Pd2Si (space group No. 189), C bound to the Si vacancy, the lowest of the inequivalent Si sites, C next to 6 Pd, including the vacancy's formation, C taken from CH4 with release of H2, removed Si referred to the pure element | DFT (r2SCAN) (remark: not checked against measurements) | E_sol (no ZPE): 5.58 eV | zero-point-corrected energy of solution ΔE_sol: 4.97 eV
cubic zinc-blende AlN with 4.17% of the cations substituted by Ca and 4.17% by Sn, stress-free, one quasi-random Al44Ca2Sn2N48 cell | HSE06 on r²SCAN+rVV10 geometries (remark: not checked against measurements) | E − E_wz: 65.0 meV per formula unit
quartz (SiO2) (space group No. 154), pair made of Hf replacing Si and a F interstitial (Hf_Si–F_i), net spin 0 μB at charge +1 and 1 μB at charge 0, in a metastable form at charge +1 | DD-r²SCAN (remark: the same atoms are lower as another defect) | ε(+/0) − E_v: 1.58 eV | E_c − ε(+/0): 9.00 eV
amorphous gallium-zinc oxide (5:1 Ga:Zn), O atom (bonded to 2 Ga and 1 Zn; 3.11 Å from the defect) at interstitial H (charge +1; as a hydroxyl; nearest metals Ga at 2.3 Å, Ga at 2.4 Å, Ga at 2.7 Å, Ga at 2.9 Å and Ga at 3.1 Å) | HSE06 on r²SCAN geometries (remark: such values missed their lab check; a learned potential made the glass) | oxygen-17 quadrupolar coupling C_Q: 6.05 MHz
amorphous oxide with a metal composition of In:Ga:Zn = 1:2:1, nearest metal to an H on metal at an O vacancy holding two H (charge +2) | HSE06 on r²SCAN geometries (remark: such values missed their lab check; a learned potential made the glass; some sites include a lasting rearrangement of the glass) | mean absolute ⁷¹Ga quadrupolar coupling constant C_Q over 4 sites where that atom is Ga: 18.6 MHz | minimum magnitude of C_Q(⁷¹Ga) over 4 such Ga sites: 9.7 MHz | ⁷¹Ga QCC magnitude (C_Q), max. of 4 sites where the metal is Ga: 28.5 MHz | std. dev. (1σ) of abs(C_Q) for ⁷¹Ga over 4 sites where the atom is Ga: 9.0 MHz
gas-phase oxidative-addition TS for Mo(C6H6)(CO)2 + CH4 → MoH(C6H6)(CH3)(CO)2, singlet path | ωB97X-D3(BJ) | imag. freq. (abs. value): 838 cm^-1 | additional inter-reactant C–H bond distance: 1.96 Å | MBO of the extra C–H bond between the two reactants: 0.13 | Hirshfeld charge of the first reactant fragment: 0.13 e
gaseous IrCp(C2H4)(CO), name: carbonyl(cyclopentadienyl)(ethylene)iridium | binary-encounter-Bethe (BEB) theory on G0W0 levels//ωB97X-D3(BJ) (remark: not checked against measurements) | maximum of the total ionization cross section σ_ion(E) for electron collisions: 28.2 Å² | electron energy at the ionization cross section maximum: 73 eV
ferroelectric orthorhombic HfO2, pair made of F replacing O and Si replacing Hf (F_O–Si_Hf), charge 0, spin 1/2, on the O site with 3 Hf at a mean 2.10 Å, about C1 symmetry, nucleus: O with 3 Hf at 2.09 to 2.16 Å, 2.51 Å from the atom with the most spin | hybrid DFT (HSE06) (remark: this charge is never the stable one; the electron may be partly the host's own) | spin-up minus spin-down p occupation in the atom's PAW sphere: 0.022 electrons
HfO2 (polar orthorhombic, No. 29) doped with Y on 3.12% of cation sites and H on 1.56% of anion sites, stress-free, one quasi-random Hf31YO63H cell, uniform polarization reversal with oxygen crossing the cation planes, through Pbcm | r²SCAN+rVV10 | average anion displacement relative to the cations: 0.698 Å | effective charge of an anion over its travel: -2.00 e
CuAu-type InGaAs2, pair made of S replacing As and a H interstitial (S_As–H_i), In and Ga in alternate (001) planes (the real alloy is mostly random), charge 0, Cs symmetry, local vibrational mode: the 4th highest of 5 | DFT (r2SCAN) | vibrational isotope shift Δν in the harmonic approximation with the defect's S changed from ³²S to ³⁴S: -6.2 cm^-1
Al(C2H5)2* + CuI* → Al(C2H5)2I* + Cu* step on the (001) facet of the η2 phase of CuAl with Al/Cu termination, Miller indices referred to axes b < c < a | harmonic transition-state theory on r²SCAN+rVV10//rev-vdW-DF2 (remark: the same calculation in rev-vdW-DF2 missed its lab check on barriers) | log10 of the forward rate constant in site⁻¹ s⁻¹ at 200 °C and unit coverages: 3.4 | log10 of the forward rate constant in site⁻¹ s⁻¹ at 300 °C and unit coverages: 5.0 | log10 of the forward rate constant in site⁻¹ s⁻¹ at 400 °C and unit coverages: 6.1 | lg(k_rev/s⁻¹) at 300 °C, site-normalised, unit coverages: 8.6
HfSiO4 (space group I41/amd), Ni on Hf's site, in its lowest form at each charge | hybrid DFT (HSE06) (remark: the supercell may bias an open shell's anisotropy; not checked against measurements) | rate of change of formation energy with (001) in-plane biaxial tensile strain at charge 0: 56 meV/% | strain derivative of the defect formation energy for uniaxial stress along [100] (tensile strain positive), charge state 0, minimum over defect orientations: -6 meV/% | dE_f/dε for uniaxial stress ∥ [100] (ε > 0 in tension, q = 0, max. over orientations): 59 meV/%
a shorted capacitor of polar (Pca21) Hf0.5Zr0.5O2 (111) between Pt(111) electrodes, 6 cation planes thick, ordered alloy, fcc Pt strained to fit the film, abrupt single-domain model, polarization counted from cubic fluorite, with 1 O removed for each outermost cation at its top interface, at the top electrode | r²SCAN+rVV10 (remark: this method missed its lab check; an electrode reconstructed; includes any change in the interface's bonding) | Δφ_Bn on switching P from pointing toward the electrode to pointing away from it: 0.42 eV | effective screening length of the electrodes: 0.064 Å
cubic Y2O3, Fe replacing Y (Fe_Y), charge +1, spin 2, on the Y site with 6 O at a mean 2.28 Å, about Ci symmetry, nucleus: O with 1 Fe at 2.24 Å and 3 Y at 2.24 to 2.29 Å, 2.24 Å from the atom with the most spin, mean of 2 alike | PBEsol on HSE06 geometries | isotropic part of the ¹⁷O hyperfine tensor: -11.4 MHz | electron–nuclear dipolar coupling constant T for ¹⁷O (A∥ = A_iso + 2T): -4.08 MHz | ¹⁷O quadrupolar coupling constant C_Q: -2.60 MHz | ∫(ρ↑ − ρ↓) dV over the atom's Voronoi cell: 0.133 electrons
amorphous Al2O3 with 7.2 OH per nm², Hf atom (bonded to O and 11 C, and to O of the surface) of intact adsorbed Hf(MeCp)2Me(OMe), coverage 0.45 per nm² | PBEsol ΔSCF on r²SCAN+rVV10 geometries (remark: its lab check passed, but had no case like this; one small patch, and a learned potential made the glass; the surface is metastable, as it has a lower form; its calibration, in a metal, may not carry over; a bond of the surface opens; less sure for a transition metal in a compound) | Hf 4f7/2 BE (vs. E_vac of the adsorbate-free surface, one-point calibration to experiment): 20.48 eV
hexagonal La2O3, pair made of Hf replacing La and Hf replacing La (Hf_La–Hf_La), charge +1, spin 1/2, about C1 symmetry, nucleus: Hf with 6 O at 2.10 to 2.15 Å, part of the defect, 3.96 Å from the atom with the most spin | r²SCAN on HSE06 geometries (remark: this charge is never the stable one; the isotropic part lacks core polarization) | isotropic hyperfine coupling constant of ¹⁷⁷Hf: 17.2 MHz | ¹⁷⁷Hf anisotropic hyperfine parameter b (A∥ = a + 2b): 0.51 MHz